Formula & Space group & System & Functional & Remark & Result \\
\hline
monoclinic LaYTa$_2$O$_8$ & P2 & - & SevenNet-0+D3(BJ) (machine-learned potential) & - & ΔH$_f$ -3.34 eV atom⁻¹ \\
cubic Be$_3$MgTe$_4$ & P-43m & - & SCAN+rVV10 & - & calculated bandgap 2.37 eV \\
monoclinic Ba$_2$HgO$_2$Br$_2$ & C2/m & uniaxial strain ∥ [001]: +2.4%, transverse dimensions constant & hybrid DFT (HSE06) & - & calculated minimum direct energy gap 5.077 eV \\
tetragonal Ni$_2$AuCd & P4/mmm & - & DFT (r2SCAN) & - & volumetric mass density 12.47 g/cm³; average nearest-neighbor distance 2.660 Å; a 4.080 Å; cell parameter along the c axis 3.415 Å; average nearest-neighbor distance at the 12-coordinate Cd site 2.735 Å \\
trigonal Al$_2$C & P-3m1 & - & DFT (r2SCAN) & - & ΔH$_f$ 0.22 eV atom⁻¹ \\
delafossite PtCoO$_2$ & - & pressure: 10 GPa & LAK & - & DOS within ~0.2 eV of E$_F$ 0.112 states/eV per atom \\
Cd3HgZnSTe4 & Cm & - & DFT (r2SCAN) & - & m$_e$* 0.08 m_e \\
Ba2ScAsO6 & Fm-3m & - & DFT (r2SCAN) & - & lowest q = 0 optical phonon frequency ν$_{opt}$ (minus sign if imaginary) 137.4 1/cm \\
trigonal Sc$_2$AlN$_3$ & P-3m1 & - & DFT (LDA) & - & ΔH$_f$ -2.06 eV atom⁻¹ \\
pyrite-type GeN$_2$ & Pa-3 & pressure: 5 GPa & DFT (r2SCAN) & - & lowest q = 0 optical phonon frequency ν$_{opt}$ (minus sign if imaginary) 230.8 1/cm; orientationally averaged electronic relative permittivity ε$_r$,∞ 6.547; directionally averaged long-wavelength refractive index 2.559; optical anisotropy Δn (n$_e$ − n$_o$) 0.000 \\
Sr3In & P4/mmm & - & DFT-PBEsol & - & product of resistivity and electron mean free path, averaged over directions 22.14 10⁻¹⁶ Ω m²; bulk resistivity × MFP, basal plane 23.07 10⁻¹⁶ Ω m²; ρ$_{0λ}$ along c 20.48 10⁻¹⁶ Ω m²; Poisson's ratio (Voigt–Reuss–Hill average) 0.257; longitudinal wave velocity of the polycrystalline aggregate 2.937 km/s; aggregate shear-wave velocity V$_S$ 1.679 km/s \\
triclinic Ca$_3$SnGe$_2$Te$_6$ & P1 & - & optB88-vdW & - & mixing energy relative to CaGeTe$_2$ and CaSnTe$_2$ in the Pm structure 0.775 meV/atom \\
monoclinic Co$_2$SbAsS$_2$ & P2$_1$ & - & hybrid DFT (HSE06) & - & calculated minimum direct energy gap 1.756 eV \\
orthorhombic La$_4$Au$_2$Zn$_5$Ag & Fmm2 & - & r²SCAN+SOC & doubtful: it includes the strain energy of another functional's geometry & ΔH$_f$ -0.55 eV atom⁻¹ \\
rhombohedral cesium hexafluorobromate (CsBrF$_6$) & R-3m & +0.75% (11-20) biaxial strain & AM05 & - & calculated minimum direct energy gap 4.147 eV \\
rhombohedral Zr$_3$SeS$_5$ & R3 & -1% (0001) biaxial strain & rVV10 & - & calculated minimum direct energy gap 1.251 eV \\
cubic Zn$_6$TiO$_8$ & Fm-3m & - & LDA+U & - & static k value 21.5 \\
rhombohedral AgRhS$_2$ & R3m & - & DFT-PBEsol & - & lowest q = 0 optical phonon frequency ν$_{opt}$ (minus sign if imaginary) 27.74 1/cm \\
tetragonal AgHg$_2$BS$_4$ & I-4 & - & hybrid DFT (HSE06) & - & cell volume per atom 20.8 Å^3/atom \\
cubic AuNi$_7$ & Fm-3m & - & PET-OMat-S (machine-learned potential) & - & compression modulus 191 GPa \\
Y6Al2C & Fm-3m & on the lattice of Y6Al2O & DFT-PBEsol & doubtful: the average over energy may be far from the value at the Fermi level itself, and can even change the other way & DOS within ~0.2 eV of E$_F$ 0.647 states/eV per atom \\
monoclinic ordered Hf$_{0.5}$Zr$_{0.5}$S$_2$ & P2/m & - & HSE06+D3(BJ) & - & calculated minimum direct energy gap 1.884 eV \\
rhombohedral Ga$_5$N$_4$As & R3m & - & DFT (r2SCAN) & - & lowest q = 0 optical phonon frequency ν$_{opt}$ (minus sign if imaginary) 54.20 1/cm \\
tetragonal SrYAg$_2$ & P4/mmm & in the SrCaAg$_2$ lattice & MS-B86bl & - & mean Fermi speed 4.234 10⁵ m/s \\